Computed values

Crystal & Space group & System & Method & Remark & Result \\
\hline
Si dangling bond with two N and one O back bonds near the Si(001)/Si$_4$O$_5$N$_2$ interface & - & 1.9 Å into the amorphous Si4O5N2 from interface 1, total charge 0, reaction: Si• + HCl → Si-Cl + H & RPBE & one path at one site in one model; an end point may not be fully relaxed; not checked against measurements & initial-state energy on the reaction path, measured from the bare neutral dangling bond and isolated HCl 0.21 eV; transition-state energy, E$_{TS}$, with the bare neutral dangling bond and HCl in the gas phase as the energy zero 1.12 eV; energy of the final state with respect to the neutral dangling bond plus free HCl 0.86 eV; energy of the separated products relative to the separated reactants 0.64 eV \\
TiN(001)/a-SiO$_2$/TiN(001) stack with 1.7 extra O atoms per nm² & - & Ti atom (bonded to 5 N at 2.01 to 2.15 Å; 3.0 Å from the defect's centre; in the electrode's outer plane) at C on O's site (2.7 Å into the amorphous SiO2 from the electrode's outer plane) in a stack & PBEsol ΔSCF on r2SCAN geometries & atoms' shifts narrowly missed their lab check; one small model of the interface; atoms move off their sites & Ti 2p BE shift vs. the same atom without the defect 0.06 eV; initial-state Ti 2p binding energy shift relative to the same atom in the defect-free structure 0.09 eV; final-state term of ΔE$_B$(Ti 2p) relative to the same atom in the defect-free model -0.03 eV \\
α-cristobalite SiO$_2$(101) with 4.9 Q³ silanols/nm² & - & Hf atom (in C10H12HfLaO3; bonded to 3 O, and to 2 O of the surface) of the adsorbed product of the step Hf-O-H* + LaCp3 → Hf-O-La(C5H5)2* + CpH (earlier: HfCl4 binds at O-H and loses Cl as HCl, then H2O replaces the grafted group's Cl with OH, releasing HCl (three times)), θ = 0.61 nm⁻² & HSE06 ΔSCF on r2SCAN+rVV10 geometries & its lab check passed, but had no case like this; its calibration, in a metal, may not carry over; the product may have lower forms; less sure, as electrons probably drifted into a level that the hole pulls down; less sure for a transition metal in a compound & Hf 4f7/2 core-level binding energy (CLBE, from the surface's pre-adsorption vacuum level, aligned to one measured peak) 22.48 eV \\
Si2N2O & Cmc21 & C on N's site next to a vacancy of N, charge -1, spin 1/2, about C1 symmetry, nucleus: N with 3 Si at 1.70 to 1.75 Å, 1.75 Å from the atom with the most spin & DFT-HSE06 & - & ¹⁴N isotropic hyperfine coupling constant 25.9 MHz; ¹⁴N anisotropic hyperfine constant b (A∥ = a + 2b) 2.33 MHz; ¹⁴N nuclear quadrupole coupling constant -2.24 MHz; quadrupole asymmetry parameter 0.09; atomic spin population (Voronoi partitioning) 0.051 electrons; net s-electron spin within the atom's projector augmented-wave sphere 0.009 electrons \\
gas-phase reaction Ga(NMe2) → Ga + NMe2 & - & - & a collision-limit estimate on ωB97M(2)//PBE0-D3(BJ) & not checked against measurements & upper limit of log10 k∞ (k∞ in s⁻¹) at 200 °C -17.5; upper limit of log10 k∞ (k∞ in s⁻¹) at 300 °C -11.6; upper limit of log10 k∞ (k∞ in s⁻¹) at 400 °C -7.4 \\
MoOF* dissociation to MoF* + O* on C/Mo(110) with 8.9 C atoms/nm² & - & periodic surface cell of 1.12 square nanometres & RPBE//rev-vdW-DF2 & the surface itself rearranges; the layer rearranges into a higher form than its reference, and a lower one may exist; the layer has a lower arrangement that the search missed; may include a further rebuilding of the surface; the top lies below the separated reactants or products & reverse activation energy relative to the separately adsorbed products 1.11 eV \\
h-BN-like GaN with 4.17% Sc substitution on the cation sublattice, layers constrained to be planar & - & fully relaxed, single Ga$_{46}$Sc$_2$N$_{48}$ SQS & r2SCAN+rVV10 & - & volume/cation 22.33 Å^3; c/a ratio 1.410 \\
amorphous InGaZnO4 & - & O atom (bonded to 1 In, 1 Ga and 2 Zn; 2.77 Å from the defect) at an O vacancy holding one H (charge +1; as H on metal; the missing O was bonded to 1 In, 1 Ga and 2 Zn; nearest metals Ga at 1.9 Å, Zn at 2.3 Å, Zn at 2.4 Å, In at 2.5 Å and Zn at 3.2 Å) & HSE06 on r2SCAN geometries & such values missed their lab check; a learned potential made the glass & ¹⁷O NMR quadrupolar coupling parameter C_Q 1.59 MHz \\
the gas-phase dissociation Ta(OMe)2⁺ → Ta(OMe)⁺ + OCH3 & - & - & ωB97M-V//ωB97X-D3(BJ) & not checked against measurements; a ground state's spin is unsure & ΔE$_{diss}$(0 K) 5.36 eV \\
substrate-free ZrO$_2$ film with a thickness of 2 cation layers, cut parallel to the (111) plane of the polar Pca21 crystal & - & polarization along c, 1 F⁻ adsorbed on the positive surface and 1 O replaced by F on the negative surface per 46 Å² cell & one-shot HSE06 on r2SCAN+rVV10 orbitals and geometries & not checked against measurements; the k-mesh can miss a band edge & EA (bulk band edge, positive polar face) 2.92 eV; bulk-referenced electron affinity (negative polarization face) 2.35 eV \\
stepped (0001) surface of 4H-SiC (bilayer step height), all other surface sites capped by H & - & reaction NH3(g) → NH2* + H* (dissociative adsorption; NH2 goes to the Si atom and H to the C atom) at an atom of a step's edge and a top atom bonded to it (bare C and bare Si), 2.62 nm² simulation cell & HSE06-D3(BJ)//r2SCAN+rVV10 & not checked against measurements & precursor-state adsorption energy before reaction (negative = bound) -1.90 eV; energy of reaction, from isolated reactants to product -3.56 eV \\
electron-attachment-induced dissociation of vapor-phase (CF$_3$)$_2$C=CH$_2$ into (CF$_3$)$_2$CCH⁻ and neutral H & - & parent molecule: hexafluoroisobutene & r2SCAN-D4//ωB97X-D3(BJ) & not checked against measurements & 0 K thermochemical threshold energy 2.48 eV \\
tellurium-doped InAs (F-43m) with a dopant concentration of 5.6×10²⁰ atoms/cm³ (3.12% of the arsenic replaced) & - & periodically arranged neutral impurities, cell dimensions from r2SCAN+rVV10 for the undoped crystal, no spin-orbit interaction & HSE06 on r2SCAN geometries & not checked against measurements & free electrons per dopant 1; calculated host bandgap before doping 0.381 eV \\
bare Ru(0001) & - & reaction [C4H7O]* + Hf(OtBu)4 → OtBu* + [C4H7O]Hf(OtBu)3* (Hf(OtBu)4 = tetrakis(tert-butoxo)hafnium) at a full inhibitor layer of butanal (bound by butanal → C4H7O* + ½ H2; 3.8 per nm²), less one molecule per cell,, 1.57 nm² cell & optB88-vdW//r2SCAN+rVV10 & not checked against measurements & transition-state energy referenced to the reactants at infinite separation 1.07 eV; ΔE‡ (from the adsorbed state) 2.64 eV; reaction energy from the separated reactants to the adsorbed products -0.81 eV \\
amorphous Al2O3 with 7.2 OH per nm² & - & reaction O-H* + MoO2Cl2 → O-MoO2Cl* + HCl at a full inhibitor layer of phenol (bound by phenol + OH* → C6H5O* + H2O; 3.6 per nm²), less one molecule per cell,, 1.11 nm² cell, gas at 10 Pa & transition-state theory on optB88-vdW//r2SCAN+rVV10 & not checked against measurements; one patch of a glass that a learned potential made; the slab has a lower form; with estimated vibrations & Arrhenius activation energy of the reaction from the adsorbed state at 400 °C 1.05 eV; lg(k/s⁻¹) for the reaction starting from the adsorbed state, 400 °C 5.4; base-10 logarithm of the reverse rate coefficient in s⁻¹ at 400 °C 9.8; −k$_B$ d ln k$_{des}$/d(1/T) of the gaseous product at 400 °C 0.41 eV; log10 of the desorption rate constant of the gaseous product in s⁻¹ at 400 °C 12.7; log10 of the probability of reaction per gas-surface collision at 400 °C -3.4 \\
clean m-HfO$_2$(-111) & - & O atom (bonded to C, and to Hf of the surface) of intact adsorbed hexafluoroacetylacetone (enol), θ = 0.76 nm⁻² & r2SCAN ΔSCF on r2SCAN+rVV10 geometries & not checked against measurements; at best metastable, as a reacted form is lower & core-level O 1s binding-energy shift (relative to O bonded to C in gaseous Hhfac) -2.05 eV; initial-state part of the O 1s shift (relative to O bonded to C in gaseous Hhfac) -0.84 eV; final-state (screening) part of the O 1s shift (relative to O bonded to C in gaseous Hhfac) -1.21 eV \\
β-phase Si$_3$N$_4$(0001) covered by 6.0 OH and 6.0 NH per nm² & - & reaction Hacac → acac* + H* (by O-H scission, opening one of the surface's Si-N bonds; Hacac = acetylacetone (enol)), cell footprint 1.50 nm², gas pressure set to 10 Pa & transition-state theory on rev-vdW-DF2//r2SCAN+rVV10 & this method missed its lab check on sticking probabilities; the product can fall back, so it assumes a further step that takes 1 s; the slab has a lower form; with estimated vibrations & lg(r$_{net}$ / s⁻¹) per site, competing pathways excluded, T = 150 °C -26.0; lg(r$_{net}$ / s⁻¹) per site, competing pathways excluded, T = 250 °C -23.8; lg(r$_{net}$ / s⁻¹) per site, competing pathways excluded, T = 350 °C -22.3; lg(r$_{net}$ / s⁻¹) per site, competing pathways excluded, T = 450 °C -21.2 \\
beta-gallia & C2/m & Ca$_{\mathrm{Ga}}$ center, octahedral Ga site, -1 charge state, free-carrier scattering neglected, defect concentration 1×10²⁰ cm⁻³ & HSE06 (partly with r2SCAN force constants) + T-matrix and Boltzmann transport & the same calculation in r2SCAN missed its lab check on dopants that give free carriers; the defect's scattering is probably a little low & mean phonon-defect scattering rate τ⁻¹ at 1.5 THz from the force-constant perturbation V$_K$ alone 1.2 ns⁻¹; mean phonon-defect scattering rate τ⁻¹ at 2 THz from the force-constant perturbation V$_K$ alone 5.1 ns⁻¹; mean phonon-defect scattering rate τ⁻¹ at 3 THz from the force-constant perturbation V$_K$ alone 51 ns⁻¹; mean phonon-defect scattering rate τ⁻¹ at 4 THz from the force-constant perturbation V$_K$ alone 56 ns⁻¹; mean phonon-defect scattering rate τ⁻¹ at 6 THz from the force-constant perturbation V$_K$ alone 47 ns⁻¹ \\
reactant complex of the gas-phase reaction HfCpCl3 + cyclo[OSiH2OSiH2] → Hf(OSiH2OSiH2(cyclo[CHCHCHCHCH]))Cl3 & - & singlet; second reactant: a molecular model of a siloxane ring of two Si; surface modeled: silica & PW6B95-D3(BJ)//ωB97X-D3(BJ) & not checked against measurements & enthalpy at 298 K with respect to the infinitely separated reactants -76.4 kJ/mol \\
an isolated pair of neutral Ni and Ba atoms & - & lowest electronic state found, relative to the separate atoms & scalar-relativistic ωB97M-V & not checked against measurements & V(r = 1.3 Å) 34.32 eV; V(r = 1.4 Å) 20.83 eV; V(r = 1.5 Å) 12.25 eV; V(r = 1.6 Å) 6.831 eV; V(r = 1.8 Å) 1.432 eV; V(r = 2 Å) -0.420 eV \\
Ruddlesden-Popper Sr3Hf2O7 & - & stress-free, space group Cmc21, the ideal Ruddlesden-Popper cell's axes a ≤ b, single domain at 0 K and fixed strain & DFT-PBEsol & not checked against measurements & large-signal ε$_r$ (E ∥ b, ±1 MV/cm) 28.7; b-axis induced polarization at E = 1 MV/cm (stiffer bias polarity) 2.43 μC/cm²; energy storage density at 1 MV/cm along b, in the stiffer direction 1.21 J/cm³; electric-field-induced polarisation under 1 MV/cm in the more polarisable sense of the b axis 2.47 μC/cm²; energy storage density at 1 MV/cm along b, in the softer direction 1.24 J/cm³ \\
clean Ir(111) & - & Si atom (bonded to 2 N and 2 C) of intact adsorbed SiMe2(NMe2)2, θ = 0.98 nm⁻² & r2SCAN+rVV10 & - & silicon–nitrogen bond length 1.81 Å; shortest Si–C bond length 1.85 Å; longest Si–C bond length 1.88 Å; vertical offset Δz from the highest non-H atom of the pre-adsorption surface 3.2 Å \\
AlMe3 adsorbed on Si(100)-(2×1), with one NH2 and one H on each dimer, and every NH2 on the same side of the row & - & coverage 0.85 per nm², intact & r2SCAN+rVV10 & - & adsorbate charge state from Bader charge analysis (net charge, electron gain negative) -0.01 e; E$_{vac}$(after adsorption) − E$_{vac}$(before adsorption) 0.76 eV \\
interstitial-type H defect near the boundary of non-crystalline HfO$_2$ on non-crystalline Al$_2$O$_3$ & - & amorphous Al$_2$O$_3$ layer, 1.4 Å away from interface 2, bonded to 1 oxygen when the charge is +1 and to 2 hafnium when it is -1, Fermi level at the top of the valence band of amorphous HfO$_2$, with respect to H$_2$ molecules & HISS & one site in one model; not converged with the cell's size; its depth differs with its charge; not checked against measurements & defect formation energy in charge state -1 4.26 eV \\